DFT results

Sc2Mo3O12 [Pbcn]; NEVPT2; ⁴A2→⁴T2 transition energy of Cr³⁺: 1.877 eV; Cr(III) ⁴T1(F) vertical excitation energy: 2.87 eV
orthorhombic VIn3O7 [Cmcm]; NEVPT2; ⁴A2→⁴T2 transition energy of Cr³⁺: 1.918 eV; Cr(III) ⁴T1(F) vertical excitation energy: 2.92 eV
orthorhombic SnPOF7 [Pbca], ion: Cr3+, site: Sn; NEVPT2; ⁴A2→⁴T2 transition energy of Cr³⁺: 1.76 eV; Cr(III) ⁴T1(F) vertical excitation energy: 2.72 eV
wolframite-type TaScO4; NEVPT2; ⁴A2→⁴T2 transition energy of Cr³⁺: 1.76 eV; Cr(III) ⁴T1(F) vertical excitation energy: 2.77 eV